Calculated properties

We ran PBEsol on the (11-20) face of GaBN2 (P3m1) (8.6-Å-thick slab) and found that its E_vac − E_CBM is 3.08 eV.
When Si substituting for In in CsCl-type RhIn (Pm-3m) (1 in 16) is calculated with PET-OMat-S (machine-learned potential), the substitutional energy is -0.05 eV.